DFT results

PBE gives the (0001) surface of Fe2PtNi9 (P-3m1) (6.2 Å film) an electronic density of states near the Fermi level (within about 0.2 eV) of 1.273 states/eV per atom, a spin polarisation near the Fermi level of -64.64 % and a largest local magnetic moment (spin contribution) of 3.076 μ_B.

PBE gives orthorhombic PtCu2 (Immm, orthorhombic) an electronic density of states near the Fermi level (within about 0.2 eV) of 0.418 states/eV per atom and an average band velocity magnitude at EF of 6.318 10⁵ m/s.

r2SCAN gives rhombohedral ThPb (11-20) (R-3m, rhombohedral) (film thickness 8.7 Å) an electronic density of states near the Fermi level (within about 0.2 eV) of 0.713 states/eV per atom.

PBEsol gives the (10-10) surface of ScNbInC (P63mc) (8.4 Å film) an electronic density of states near the Fermi level (within about 0.2 eV) of 0.773 states/eV per atom.

PBE predicts that the (100) surface of W3Ge2Si4 (C2/m) (11.8 Å film) has an electronic density of states near the Fermi level (within about 0.2 eV) of 0.395 states/eV per atom.

LDA predicts that a 2D sheet of rhombohedral TiZrPTe2 (R3m, rhombohedral) (2-layer) has an electronic density of states near the Fermi level (within about 0.2 eV) of 0.449 states/eV per atom.

r2SCAN predicts that hexagonal VMoN2 (P63/mmc, hexagonal) has an electronic density of states near the Fermi level (within about 0.2 eV) of 0.436 states/eV per atom.

PBE+D3(BJ) gives a sheet of NbMoSe4 (Cm) (1 layer) an electronic density of states near the Fermi level (within about 0.2 eV) of 0.688 states/eV per atom.

LDA predicts that the (010) surface of IrRhPd2 (C2/m) (5.4 Å film) has an electronic density of states near the Fermi level (within about 0.2 eV) of 1.750 states/eV per atom.

PBE predicts that CrB-type VB (001) (film thickness 7.4 Å) has an electronic density of states near the Fermi level (within about 0.2 eV) of 0.425 states/eV per atom.

PBEsol gives the (001) surface of Ru2Si (Pnma) (11.1 Å film) an electronic density of states near the Fermi level (within about 0.2 eV) of 0.844 states/eV per atom.

r2SCAN predicts that BaN2 (C2/c) has an electronic density of states near the Fermi level (within about 0.2 eV) of 0.485 states/eV per atom.

PW91 predicts that C54 TiSi2 (001) (Fddd, orthorhombic) (film thickness 6.4 Å) has an electronic density of states near the Fermi level (within about 0.2 eV) of 0.882 states/eV per atom.

PBE predicts that hexagonal TiNb2MoN4 (P-6m2, hexagonal) has an electronic density of states near the Fermi level (within about 0.2 eV) of 0.511 states/eV per atom.

PBE+D3(BJ) predicts that a 2D sheet of rhombohedral MnGaAlSe4 (R3m, rhombohedral) (1L nanosheet) has an electronic density of states near the Fermi level (within about 0.2 eV) of 0.267 states/eV per atom, a spin polarisation near the Fermi level of 23.18 % and a largest local magnetic moment (spin contribution) of 3.961 μ_B.

PBE gives WC-type NbN (11-20) (film thickness 4.4 Å) an electronic density of states near the Fermi level (within about 0.2 eV) of 0.912 states/eV per atom.

PBEsol predicts that trigonal Si5C (11-20) (P3m1, trigonal) (film thickness 5.4 Å) has an electronic density of states near the Fermi level (within about 0.2 eV) of 0.271 states/eV per atom.

PBE predicts that orthorhombic Hf4ZrC2N3 (010) (Imm2, orthorhombic) (film thickness 6.9 Å) (remark: doubtful) has an electronic density of states near the Fermi level (within about 0.2 eV) of 0.252 states/eV per atom.

PW91 predicts that monoclinic Ni2GeSi (010) (P21/m, monoclinic) (film thickness 5.1 Å) has an electronic density of states near the Fermi level (within about 0.2 eV) of 0.543 states/eV per atom.

r2SCAN+D3(BJ) gives trigonal TiSTe (P3m1, trigonal) an electronic density of states near the Fermi level (within about 0.2 eV) of 0.308 states/eV per atom and an average band velocity magnitude at EF of 2.820 10⁵ m/s.

LDA (VWN) gives a (001)-oriented film of Cu3Al2 (~8 Å thick ({210} of the parent cubic lattice), outermost Al replaced by In) an electronic density of states near the Fermi level (within about 0.2 eV) of 0.424 states/eV per atom.

PBEsol predicts that monoclinic Co3Pd4 (100) (C2/m, monoclinic) (film thickness 5.2 Å) has an electronic density of states near the Fermi level (within about 0.2 eV) of 1.206 states/eV per atom, a spin polarisation near the Fermi level of -79.14 % and a largest local magnetic moment (spin contribution) of 1.994 μ_B.

WC predicts that trigonal AuNiPdSn (P3m1, trigonal) has an electronic density of states near the Fermi level (within about 0.2 eV) of 0.506 states/eV per atom and an average band velocity magnitude at EF of 4.801 10⁵ m/s.

WC gives monoclinic Pt2Al9 (001) (P21/c, monoclinic) (film thickness 13.2 Å) an electronic density of states near the Fermi level (within about 0.2 eV) of 0.307 states/eV per atom.